Calculated properties

According to PBE+D3(BJ), a two-dimensional structure of Sn3S2Se4 (Cm) (2 layers) (remark: doubtful) has an ionization potential of 5.85 eV.
According to PBEsol, InGaAlPAs2 (Cc) has an E_form of -0.33 eV atom⁻¹.